Simulation summary

| compound | space group | system | method | remark | result |
|---|---|---|---|---|---|
| rhombohedral HgGeAsBi | R3m | - | PBE | - | average volume per atom 31.7 Å^3/atom |
| hexagonal intermetallic HgIn | P-6m2 | - | r2SCAN | - | lowest optical-branch frequency at the BZ center (negative for an imaginary mode) 31.15 cm⁻¹ |
| tetragonal intermetallic Li2AgBi | P4/mmm | P4/mmm order with 67% unlike pairs | vdW-DF-C09 | doubtful: it includes the strain energy of another functional's geometry | energy per atom referenced to the Fm-3m atomic arrangement 56.01 meV atom⁻¹ |
| Li2MnN2 | P-3m1 | +1.5% uniaxial strain along [1-100], other dimensions held | r2SCAN | - | largest on-site spin moment 2.700 μ_B; ΔE vs. the undeformed cell 2.031 meV atom⁻¹; longitudinal stress in uniaxial tension (+) or compression (−) 5.168 GPa |